Task: estimate the r2SCAN+rVV10 result for polar orthorhombic (Pca21) ZrO2 with uncompensated vacancies on 4.69% of the O sites (stress-free, Zr32O61 cell, uniform polarization reversal with oxygen crossing the cation planes, through Pbcm) (remark: not checked against measurements).
Answer: polarisation switching barrier 98.3 meV per formula unit, energy of the switched state referenced to the as-built state, dopants staying on the same sites 2.0 meV per formula unit and spontaneous polarisation along c, taken as half the switched charge 63.3 μC cm⁻²